Calculated properties

1. calcite-type VBO$_{3}$ in No. 167, spins ferromagnetic: GGA-PBE D(E) averaged from about 0.2 eV below to about 0.2 eV above E$_{F}$ 0.414 states/eV per atom, spin polarization near the Fermi level 100 %, max. atomic spin moment m$_{s}$ 1.603 μB
2. CoTiF$_{6}$ in No. 225, -3% biaxial strain in the (001) plane: GGA-PBEsol (remark: not the ground state) D(E) averaged from about 0.2 eV below to about 0.2 eV above E$_{F}$ 0.734 states/eV per atom, spin polarization near the Fermi level -100 %, max. atomic spin moment m$_{s}$ 2.534 μB, strain energy 21.71 meV atom⁻¹, average in-plane stress (tensile positive) -9.111 GPa
3. TiPdSi$_{2}$ in No. 26: r2SCAN meta-GGA D(E) averaged from about 0.2 eV below to about 0.2 eV above E$_{F}$ 0.382 states/eV per atom
4. CoAgAl in P3m1, on the lattice of CoCuAl: PBE+D2 D(E) averaged from about 0.2 eV below to about 0.2 eV above E$_{F}$ 0.691 states/eV per atom, ⟨v$_{F}$⟩ 3.529 10⁵ m/s, spin polarization near the Fermi level -30.34 %, max. atomic spin moment m$_{s}$ 0.842 μB
5. Pt$_{3}$Pd$_{2}$Ni$_{2}$ in No. 160, on the lattice of Co3Pd2Ni2: GGA-PBE D(E) averaged from about 0.2 eV below to about 0.2 eV above E$_{F}$ 1.383 states/eV per atom, spin polarization near the Fermi level -39.46 %, max. atomic spin moment m$_{s}$ 0.788 μB
6. W2MoGeSi5 in Cm, -0.75% biaxial strain in the (001) plane: DFT-LDA (remark: doubtful) D(E) averaged from about 0.2 eV below to about 0.2 eV above E$_{F}$ 0.107 states/eV per atom
7. Nb$_{4}$AlCN$_{4}$ in No. 160, at 7.5 GPa: DFT-LDA D(E) averaged from about 0.2 eV below to about 0.2 eV above E$_{F}$ 0.268 states/eV per atom
8. Sn$_{2}$ZrTe$_{4}$Se$_{2}$, two-dimensional structure: GGA-PBEsol D(E) averaged from about 0.2 eV below to about 0.2 eV above E$_{F}$ 0.271 states/eV per atom
9. Hf2TaC3 in P-3m1, on the lattice of Hf2ZrC3: revPBE D(E) averaged from about 0.2 eV below to about 0.2 eV above E$_{F}$ 0.234 states/eV per atom
10. HfTi$_{3}$N$_{4}$ in No. 65: GGA-PBEsol D(E) averaged from about 0.2 eV below to about 0.2 eV above E$_{F}$ 0.405 states/eV per atom
11. YInN2 in P4/mmm: GGA-PBEsol (remark: doubtful) D(E) averaged from about 0.2 eV below to about 0.2 eV above E$_{F}$ 0.024 states/eV per atom
12. Al$_{2}$Cu in No. 12, -1% biaxial strain in the (001) plane: GGA-PBEsol D(E) averaged from about 0.2 eV below to about 0.2 eV above E$_{F}$ 0.288 states/eV per atom